DFT results

Calculations on the (1 1 0) surface plane of FeMoV₂ (space group Fm-3m) (8.3 Å thin film) with HISS+SOC yield a calculated bandgap energy of 0.00 eV. Calculations on Ru₅Nb₄Ta (space group P4/m) with HISS yield a calculated bandgap energy of 0.00 eV.